Simulation summary

compound & space group & system & theory & remark & result \\
\hline
ScYAs2O8 & No. 119 & V_O⁰ (site 2 of 2), supercell size: 48 atoms & TASK & - & theoretical maximum gap around the Fermi energy 4.349 eV; theoretical occupied-unoccupied gap 4.349 eV \\
H2MnP2O7 & No. 15 & As_P, 1 of 8 replaced & HSE06 & - & theoretical maximum gap around the Fermi energy 4.885 eV; theoretical occupied-unoccupied gap 4.885 eV; total spin magnetic moment of the cell 20 μ_B; maximum local spin moment 4.409 μ_B \\
Mo3CrC2N2(11-20) surface & No. 156 & 5.6 Å thick film & r2SCAN & - & electron work function 4.2 eV \\
AlNiCo2(100) surface & No. 119 & 5.4 Å thick film & r2SCAN & - & electronic DOS in a window of about ±0.2 eV centered on the Fermi energy 0.635 states/eV per atom; spin polarization near E_F -38.71 %; maximum local spin moment 1.940 μ_B \\
Co7Hf4Ge3Si3 & No. 160 & V_Co⁰ (6-fold site), supercell size: 34 atoms & HSE06 & - & electronic DOS in a window of about ±0.4 eV centered on the Fermi energy 0.202 states/eV per atom \\
Mo2VNbB4(010) surface & No. 38 & 6.3 Å thick film & HSE06 & doubtful: it includes the strain energy of another functional's geometry & specific surface energy 4.2 J m-2 \\
Pt5Cu4 & I4/mmm & (110) surface, 11.4 Å film & PBEsol & - & electronic DOS in a window of about ±0.2 eV centered on the Fermi energy 0.994 states/eV per atom \\
Ag3MgCa4Sr4 & No. 1 & - & vdW-DF-cx & doubtful: it includes the strain energy of another functional's geometry & heat of formation -0.2 eV/atom \\
GdInO3 & P63cm & - & PBEsol+SOC & doubtful & maximum local spin moment 6.738 μ_B; max. abs. orbital moment on a single atom 0.019 μ_B \\
AlGaNAs(110) surface & No. 17 & 7.1 Å thick film & HSE06 & - & E_vac − E_VBM 5.4 eV \\
Mn3VTe8 & No. 166 & two-dimensional crystal, 2 ML & rVV10 & - & theoretical bandgap energy 0.0 eV \\
Sn2Au(001) surface & No. 15 & 8.6 Å thick film & r²SCAN+SOC & doubtful: it includes the strain energy of another functional's geometry & specific surface energy 0.6 J m-2 \\
Hg5CdO6 & No. 2 & - & r²SCAN+D3(BJ) & - & average nearest-neighbor distance around Cd (CN = 2) 2.216 angstrom \\
TiCoSi & P4/nmm & neutral Co-on-Si antisite, 24-atom cell & HSEsol & - & electronic DOS in a window of about ±0.4 eV centered on the Fermi energy 0.519 states/eV per atom \\
AlAuV4C2(11-20) surface & No. 187 & 4.3 Å thick film & PBEsol & - & specific surface energy 2.8 J m-2 \\
CaSrSiO4 & No. 11 & - & HSE06 & - & theoretical maximum gap around the Fermi energy 6.273 eV; theoretical occupied-unoccupied gap 6.273 eV \\
A15 SnV3 & No. 223 & In_V, 1 of 24 replaced & r²SCAN-L & doubtful: it includes the strain energy of another functional's geometry & energy of substitution 1.0 eV \\
TiV2N & P4/nmm & (100) surface, 7.5 Å film & r2SCAN & - & electron work function 3.5 eV \\
Al3Ga2PSb4 & No. 5 & - & r2SCAN & - & mean atomic volume 27 Å³/atom \\
Au4VSc & No. 123 & Au_Sc⁰, supercell size: 24 atoms & PBEsol & - & electronic DOS in a window of about ±0.4 eV centered on the Fermi energy 0.613 states/eV per atom; spin polarization near E_F 24.82 %; total spin magnetic moment of the cell 6.603 μ_B; maximum local spin moment 1.627 μ_B \\
Sn2CuAu2Ni & No. 71 & - & SCAN+rVV10 & - & electronic DOS in a window of about ±0.2 eV centered on the Fermi energy 0.414 states/eV per atom \\
BaV2F6 & P-31m & (10-11) surface, 14.3 Å film & PBEsol & not the ground state & specific surface energy 0.5 J m-2 \\
CoCrV4(110) surface & No. 123 & 4.1 Å thick film & HSE06 & - & theoretical bandgap energy 0.0 eV \\
ZnCd5S2Te4 & No. 1 & P_Te (site 3 of 4), 1 of 8 replaced & r²SCAN+rVV10+SOC & - & theoretical maximum gap around the Fermi energy 0.760 eV; theoretical occupied-unoccupied gap 0.000 eV \\
Au3YCa2 & No. 65 & - & LDA & - & electronic DOS in a window of about ±0.4 eV centered on the Fermi energy 0.607 states/eV per atom \\
Ni2SiO4 & No. 227 & Pt_Ni, 1 of 8 replaced & PBEsol & - & total spin magnetic moment of the cell 13.98 μ_B; maximum local spin moment 1.581 μ_B \\
AlIrLa & No. 189 & - & vdW-DF-C09 & doubtful: it includes the strain energy of another functional's geometry & heat of formation -0.8 eV/atom \\
Al2InBP4 & No. 8 & V_P⁰ (site 3 of 4), supercell size: 32 atoms & r2SCAN & - & displacement d_max of the most displaced host atom 0.666 angstrom \\
PtCu2Al & I-4m2 & (100) surface, 7.5 Å film & HSE06 & doubtful: it includes the strain energy of another functional's geometry & specific surface energy 1.6 J m-2 \\
BaAg2Al2 & I4/mmm & - & mBEEF & doubtful: it includes the strain energy of another functional's geometry & heat of formation -0.3 eV/atom \\
Zr4FeGa & P4/mcc & neutral C interstitial, 24-atom cell, from the pure elements & r2SCAN & - & E_form -0.3 eV \\
beta-cristobalite-type GeO2 & No. 122 & - & M11-L & - & optical transition energy (median) 10.62 eV \\